First-principles data

## CuPt-ordered Ga2PAs, neutral As(Ga) (next to 3 As and 1 P), 28 atoms/cell
DFT (PBE) results
average outward relaxation of the first-neighbor shell around the defect: 0.134 Å
largest host-atom relaxation distance: 0.229 Å

## K2TaNbO6 (space group Pm, monoclinic), neutral v(O) (site 1 of 5), 30 atoms/cell
DFT (PBEsol) results
average outward relaxation of the first-neighbor shell around the defect: 0.157 Å
largest host-atom relaxation distance: 0.232 Å

## MgCd4STe4 (space group Cm, monoclinic), neutral v(Cd) (site 1 of 4), 30 atoms/cell
DFT (PBE) results
average outward relaxation of the first-neighbor shell around the defect: -0.170 Å
largest host-atom relaxation distance: 0.237 Å

## In2AlAs3 (space group I-4m2, tetragonal), neutral v(In), 30 atoms/cell
DFT (PBE) results
average outward relaxation of the first-neighbor shell around the defect: -0.339 Å
largest host-atom relaxation distance: 0.434 Å

## HfZrN2 (space group P-3m1, trigonal), neutral v(Hf), 32 atoms/cell
r2SCAN meta-GGA results
average outward relaxation of the first-neighbor shell around the defect: 0.111 Å
largest host-atom relaxation distance: 0.115 Å

## InGa2AlO6 (space group R3, rhombohedral), neutral v(Ga) (site 2 of 2), 40 atoms/cell
DFT (PBE) results
average outward relaxation of the first-neighbor shell around the defect: 0.190 Å
largest host-atom relaxation distance: 0.432 Å

## chalcopyrite zinc germanium arsenide, neutral v(Ge), 32 atoms/cell
DFT (PBEsol) results
average outward relaxation of the first-neighbor shell around the defect: -0.335 Å
largest host-atom relaxation distance: 0.335 Å

## Zr4Al2CN (space group P-3m1), neutral Al vacancy, 32-atom cell
DFT (PBEsol) results
average outward relaxation of the first-neighbor shell around the defect: -0.011 Å
largest host-atom relaxation distance: 0.097 Å

## W3MoTe8 (space group Pmm2, orthorhombic), neutral v(W) (site 2 of 3), 24 atoms/cell
rev-vdW-DF2 results
average outward relaxation of the first-neighbor shell around the defect: -0.078 Å
largest host-atom relaxation distance: 0.268 Å

## GeIn2Te4, neutral Te(In) in a sheet, 28 atoms/cell
r2SCAN meta-GGA results
remark: doubtful: the cell's symmetry or starting geometry may have kept it from a lower structure
average outward relaxation of the first-neighbor shell around the defect: 0.042 Å
largest host-atom relaxation distance: 0.086 Å

## Zn2SnGeO6 (space group R3, rhombohedral), neutral v(Ge), 40 atoms/cell
DFT-LDA results
average outward relaxation of the first-neighbor shell around the defect: 0.223 Å
largest host-atom relaxation distance: 0.289 Å

## MoSi2-type OsAl2, neutral v(Os), -1.6% biaxial strain in the (001) plane, 27-atom supercell
DFT (PBE) results
average outward relaxation of the first-neighbor shell around the defect: -0.031 Å
largest host-atom relaxation distance: 0.079 Å

## 2H-CuInO2 (space group P63/mmc), neutral Cu vacancy, 32-atom cell
DFT (PBEsol) results
average outward relaxation of the first-neighbor shell around the defect: 0.079 Å
largest host-atom relaxation distance: 0.167 Å

## 1T-HfSe2 (space group P-3m1), neutral Se vacancy, under +0.8% of biaxial strain in the (0001) plane, 27-atom cell
PBE+D3(BJ) results
average outward relaxation of the first-neighbor shell around the defect: 0.316 Å
largest host-atom relaxation distance: 0.317 Å

## TeSe2 (space group P43212, tetragonal), neutral Se(Te), 24 atoms/cell
DFT (PBE) results
average outward relaxation of the first-neighbor shell around the defect: -0.060 Å
largest host-atom relaxation distance: 0.167 Å

## aluminum nitride (AlN) (space group I4/mmm, tetragonal), neutral v(Al), -2% biaxial strain in the (001) plane, 32-atom supercell
DFT (PBE) results
average outward relaxation of the first-neighbor shell around the defect: 0.081 Å
largest host-atom relaxation distance: 0.110 Å